Simulation summary

Q: What does HSE06 give for Sn3As4 [I-42m]?
A: The computed Eg^dir is 0.59 eV.